First-principles data

tetragonal NiPtCu6 (space group P4/mmm) by DFT (r2SCAN) => calculated energy band gap 0.00 eV
CeO2, (111) film, about 9 Å thick, with S for the outermost O by HISS => calculated energy band gap 2.51 eV